Calculated properties

Calculations on FePt4Ni2Pd in Pm with DFT-PBEsol yield a calculated band gap of 0.00 eV.

With HSE06+D3(BJ), we obtain for C11H20N2O3 in P1 (at 4 GPa) a calculated band gap of 6.35 eV.

Calculations on tetragonal ordered Ni$_3$Si$_{0.5}$Ge$_{0.5}$ in P4/mmm, tetragonal (P4/mmm ordering, 33% unlike pairs) with DFT-HSE06 yield a calculated band gap of 0.00 eV.

With PBEsol+U, we obtain for orthorhombic Si$_2$N$_2$O in Cmc2$_1$, orthorhombic a calculated band gap of 5.24 eV.